Calculated properties

Task: estimate the r2SCAN+rVV10 result for cubic titanium nitride (100) deposited on WC-type molybdenum phosphide (10-11).
Answer: work of separation W<sub>sep</sub> 2.32 J m⁻², closest atomic contact across the interface 2.25 Å and CPD -1.62 eV

Q: What does r2SCAN+rVV10 give for Pm-3m HfRu(110) on F-43m GaAs(110) (remark: this method failed a lab check: work of separation)?
A: The work of separation W<sub>sep</sub> is 2.72 J m⁻².

Task: estimate the r2SCAN+rVV10 result for tetragonal titanium aluminide (110) deposited on tetragonal AlGaAs<sub>2</sub>(001) [zincblende (100)] (remark: this method failed a lab check: work of separation).
Answer: work of separation W<sub>sep</sub> 2.10 J m⁻²

Q: What does r2SCAN+rVV10 with HSE06 band edges give for tetragonal zirconium dihydride (101) on top of tetragonal germanium dioxide (100) (remark: this method failed a lab check: a barrier's change between two metals on one substrate)?
A: The electron barrier height is -0.09 eV and the hole barrier height is 3.84 eV.

Q: What does r2SCAN with HSE06 band edges give for a gadolinium hexaboride contact on O-terminated diamond(111) (remark: this method failed its lab check; 4f levels left out)?
A: The electron barrier height is 2.70 eV and the hole barrier height is 2.60 eV.

Q: What does r2SCAN meta-GGA give for the largely disordered NbNi/amorphous alumina interface (remark: a learned potential made the glass; this method failed its lab check)?
A: The metal gate effective work function is 3.725 eV.

Task: estimate the r2SCAN meta-GGA result for a RhPb<sub>2</sub> contact on 6H-SiC(0001).
Answer: interface energy E<sub>int</sub> 1.18 J m⁻²

Task: estimate the r2SCAN meta-GGA result for the largely disordered BaY/amorphous hafnium oxide interface, interfacial oxygen 7 nm⁻² (remark: a learned potential made the glass; this method failed its lab check).
Answer: metal gate effective work function 3.326 eV